Computed values

Zr2Ir2AlGa3 (space group Cm) by SevenNet-l3i5 (machine-learned potential) => volume 17.0 A^3/atom
PbSn3Se4 (space group Cmmm) by r²SCAN => volume 27.8 A^3/atom